Calculated properties

According to DFT-HSE06, CaMgPO4F in C2/c (shear strain of +3.38% between the [100] and [010] directions) has a theoretical minimum direct band gap of 7.711 eV.

According to BEEF-vdW, iridium(III) bromide (IrBr3) in C2/m has a theoretical minimum direct band gap of 1.608 eV.

According to DFT-r2SCAN, NaK3ZrSe4 in P-43m has a theoretical minimum direct band gap of 2.382 eV.

At the DFT (LDA) level, AlSb2O4Br in P4/mmm shows a theoretical minimum direct band gap of 1.592 eV.

According to DFT (LDA), double perovskite strontium aluminum tantalate in Fm-3m has a theoretical minimum direct band gap of 3.649 eV.

According to DFT-HSE06, CsNaPH in P3m1 has a theoretical minimum direct band gap of 1.976 eV.

According to GW (G0W0@r2SCAN), Ga5NAs4 in I-4m2 has a theoretical minimum direct band gap of 0.815 eV.

At the revM06 level, cesium lead bromide (CsPbBr3) in I4/mcm ((110) plane strained biaxially by +1.6%) shows a theoretical minimum direct band gap of 4.152 eV.